First-principles data

orthorhombic RuB2 by r2SCAN+rVV10 => density of states within about 0.2 eV of the Fermi level 0.195 states/eV per atom
SnZnAg2O4 (C2/m, No. 12) by MACE-MPA-0 (machine-learned potential) (remark: without LO-TO splitting) => highest zone-center phonon 580 cm-1